{"compound": "oxygen-vacancy–nitrogen complex near the interface of an amorphous SiO2 film on amorphous InGaZnO4", "system": "1.3 Å from interface 1 on the amorphous InGaZnO4 side", "method": "HSE06 hybrid DFT", "remark": "one site in one model; a metastable level; the glass itself may hold the carrier; the passivant doesn't stay bonded at the defect; includes a wider rearrangement of the stack; an unsure charge correction; this method missed its lab check", "(+5/+4) charge transition level above the VBM of amorphous InGaZnO4 [eV]": 2.00}